Simulation summary

Sr4ON2 (space group Pnma); DFT-r2SCAN; net magnetization: 0.0 μB per atom
Zn2GaMoO5 (space group P63/mmc); r²SCAN+U; net magnetization: 0.0 μB per atom
NiSi9 (space group P-3m1); DFT-r2SCAN; net magnetization: 0.0 μB per atom
Cu2V2La (space group I4/mmm); DFT-r2SCAN; net magnetization: 0.0 μB per atom
V2O5 (space group P4/n); DFT-r2SCAN; net magnetization: 0.0 μB per atom
AcTlPo2 (space group R-3m); r²SCAN+rVV10; net magnetization: 0.0 μB per atom
VTiZrO6 (space group P21/c); r²SCAN+U (remark: the magnetic order is undecided); net magnetization: 0.1 μB per atom
Ti3CrLi2N6 (space group Pm); DFT-r2SCAN; net magnetization: 0.0 μB per atom
Mn3CoNi4 (space group C2/m); DFT-r2SCAN; net magnetization: 0.9 μB per atom
In2SrGeO6 (space group Fdd2); DFT-r2SCAN; net magnetization: 0.0 μB per atom
Ga2Ni2Cr (space group Cmmm); DFT-r2SCAN; net magnetization: 0.0 μB per atom
Mn2KH6 (space group Fm-3m); DFT-r2SCAN; net magnetization: 1.0 μB per atom
CrNi2Ir (space group P42/mmc); DFT-r2SCAN; net magnetization: 0.3 μB per atom
ScAuTe3 (space group P1); r²SCAN+rVV10; net magnetization: 0.0 μB per atom
Bi3InNi2 (space group Cmcm); r²SCAN+rVV10; net magnetization: 0.0 μB per atom
MnGaPo2 (space group P-3m1); DFT-r2SCAN; net magnetization: 0.0 μB per atom
Al2Mn5K3Ge2O18 (space group C2/m); r²SCAN+rVV10 (remark: the magnetic order is undecided); net magnetization: 0.1 μB per atom
MgSi7As2 (space group I-4m2); r²SCAN+rVV10; net magnetization: 0.0 μB per atom
IrCu2Sr2O5 (space group P-1); DFT-r2SCAN; net magnetization: 0.0 μB per atom
MgCs2Ge4 (space group Pccn); DFT-r2SCAN; net magnetization: 0.0 μB per atom
CdK4Rb2P2Te (space group R-3m); DFT-r2SCAN; net magnetization: 0.0 μB per atom
CoIr2S5 (space group I-4); r²SCAN+rVV10 (remark: the magnetic order is undecided); net magnetization: 0.1 μB per atom
Ru3VSi2 (space group P-3m1); DFT-r2SCAN (remark: the magnetic order is undecided); net magnetization: 0.2 μB per atom
TaGaO2 (space group Pmm2); DFT-r2SCAN; net magnetization: 0.0 μB per atom